Computed values

[HSE06] Rb2WO4 [Fddd]: calculated minimum vertical gap between the valence and conduction bands = 6.09 eV
[HSE06] NaSbTe2 [R-3m]: formation enthalpy = -0.50 eV/atom
[r2SCAN] Mg2Rh [I4/mmm]: net spin moment = 0.00 μB per atom
[r2SCAN+rVV10] CrTeCl [P3m1]: calculated bandgap energy = 0.56 eV
[r2SCAN+rVV10] LiLaO2 [P4/nmm] (remark: without LO-TO splitting): ω_max(Γ) = 617 cm-1
[r2SCAN] ThPo2O6 [Immm]: calculated bandgap energy = 2.84 eV
[r2SCAN+rVV10] Sn2I3Br [R-3m]: net spin moment = 0.00 μB per atom
[r2SCAN+rVV10] Rb2LiAlH6 [Fm-3m]: net spin moment = 0.00 μB per atom
[PBEsol, for one domain at 0 K] Cd2GeS4 [I-42m]: magnitude of the longitudinal piezoelectric coefficient d33 along c = 0.0 pC/N
[r2SCAN+rVV10] In3Sn4P3S4 [R3m] (remark: without LO-TO splitting): ω_max(Γ) = 338 cm-1
[r2SCAN+rVV10] Sr3SnCl8 [I4/mmm]: calculated Kane energy at the minimum direct band gap = 2.24 eV
[HSE06] Sr2CdAs2 [Pmmn]: formation enthalpy = -1.02 eV/atom